Calculated properties

- amorphous gallium zinc oxide with an atomic Ga:Zn ratio of 2:1, Ga atom (neighbours O at 1.80, 1.86 and 1.92 Å; H at 1.65 Å; nearest metal Zn at 3.06 Å; 1.65 Å from the defect) at an O vacancy holding one H (charge +1; as H on metal; the missing O was bonded to 2 Ga and 1 Zn; nearest metals Zn at 1.9 Å, Ga at 2.0 Å, Ga at 2.5 Å, Ga at 3.1 Å and Ga at 3.2 Å): r2SCAN (remark: not checked against measurements; a learned potential made the glass; without the cell's charged background, about 0.2 eV higher per unit of positive charge; with the core hole its sign may differ) initial-state Ga 1s binding-energy shift (relative to its element's mean in the defect-free film) 0.59 eV, initial-state Ga 1s binding-energy shift (relative to the same atom without the defect) 0.57 eV
- amorphous InGaZnO₄ (a-InGaZnO₄), Ga atom (bonded to 5 O; 3.97 Å from the defect) at an O vacancy (charge +2; the missing O was bonded to 2 Ga and 1 Zn; nearest metals Zn at 2.1 Å, Ga at 2.4 Å, Zn at 2.9 Å, Ga at 2.9 Å and In at 3.1 Å): r2SCAN (remark: not checked against measurements; a learned potential made the glass; without the cell's charged background, about 0.2 eV higher per unit of positive charge; with the core hole its sign may differ) initial-state Ga 1s binding-energy shift (relative to its element's mean in the defect-free film) 0.17 eV, initial-state Ga 1s binding-energy shift (relative to the same atom without the defect) 0.28 eV
- amorphous indium gallium oxide with an atomic In:Ga ratio of 1:5, Ga atom (bonded to 5 O; to 4 O without the defect; 3.76 Å from the defect) at an O vacancy (charge 0; the missing O was bonded to 3 Ga; nearest metals Ga at 1.4 Å, Ga at 1.7 Å, Ga at 2.1 Å, Ga at 3.1 Å and Ga at 3.6 Å): r2SCAN (remark: not checked against measurements; a learned potential made the glass; with the core hole its sign may differ) initial-state Ga 1s binding-energy shift (relative to its element's mean in the defect-free film) -0.26 eV, initial-state Ga 1s binding-energy shift (relative to the same atom without the defect) -0.01 eV
- amorphous In-Ga oxide (In:Ga = 1:2), Ga atom (bonded to 4 O; 2.98 Å from the defect) at interstitial H (charge +1; as a hydroxyl; nearest metals Ga at 2.3 Å, Ga at 2.4 Å, In at 2.5 Å, Ga at 3.0 Å and In at 3.0 Å): r2SCAN (remark: not checked against measurements; a learned potential made the glass; without the cell's charged background, about 0.2 eV higher per unit of positive charge; with the core hole its sign may differ) initial-state Ga 1s binding-energy shift (relative to its element's mean in the defect-free film) 0.04 eV, initial-state Ga 1s binding-energy shift (relative to the same atom without the defect) 0.03 eV
- amorphous gallium zinc oxide with an atomic Ga:Zn ratio of 5:1, Ga atom (bonded to 5 O; 3.65 Å from the defect) at an O vacancy (charge 0; the missing O was bonded to 3 Ga and 1 Zn; nearest metals Ga at 1.6 Å, Ga at 1.8 Å, Ga at 2.1 Å, Zn at 2.7 Å and Ga at 3.5 Å): r2SCAN (remark: not checked against measurements; a learned potential made the glass; with the core hole its sign may differ) initial-state Ga 1s binding-energy shift (relative to its element's mean in the defect-free film) 0.10 eV, initial-state Ga 1s binding-energy shift (relative to the same atom without the defect) 0.02 eV
- amorphous In-Ga oxide (In:Ga = 1:1), Ga atom (bonded to 4 O; to 5 O without the defect; 2.40 Å from the defect) at an O vacancy (charge 0; the missing O was bonded to 3 In and 1 Ga; nearest metals In at 1.7 Å, In at 2.0 Å, In at 2.4 Å, Ga at 2.4 Å and Ga at 3.4 Å): r2SCAN (remark: not checked against measurements; a learned potential made the glass; with the core hole its sign may differ) initial-state Ga 1s binding-energy shift (relative to its element's mean in the defect-free film) 0.34 eV, initial-state Ga 1s binding-energy shift (relative to the same atom without the defect) 0.43 eV
- amorphous In-Ga-Zn oxide (In:Ga:Zn = 1:4:1), Ga atom (bonded to 5 O; 3.68 Å from the defect) at interstitial H (charge -1; as H on metal; nearest metals Zn at 1.6 Å, Ga at 1.8 Å, Ga at 2.4 Å, Ga at 2.8 Å and Ga at 2.9 Å): r2SCAN (remark: not checked against measurements; a learned potential made the glass; usually not the lowest form at this charge; includes a lasting rearrangement of the glass; without the cell's charged background, about 0.2 eV higher per unit of positive charge; with the core hole its sign may differ) initial-state Ga 1s binding-energy shift (relative to its element's mean in the defect-free film) -0.10 eV, initial-state Ga 1s binding-energy shift (relative to the same atom without the defect) 0.39 eV
- amorphous In-Ga-Zn-O (In:Ga:Zn = 2:1:1), Ga atom (bonded to 4 O; to 5 O without the defect; 2.67 Å from the defect) at interstitial H (charge -1; as a hydroxyl; nearest metals Ga at 2.4 Å, In at 2.5 Å, Ga at 2.7 Å, Zn at 2.7 Å and In at 2.7 Å): r2SCAN (remark: not checked against measurements; a learned potential made the glass; metals trap two of the electrons, and in HSE06 such forms are almost never as stable as charge +1; includes a lasting rearrangement of the glass; without the cell's charged background, about 0.2 eV higher per unit of positive charge; with the core hole its sign may differ) initial-state Ga 1s binding-energy shift (relative to its element's mean in the defect-free film) 0.18 eV, initial-state Ga 1s binding-energy shift (relative to the same atom without the defect) 0.08 eV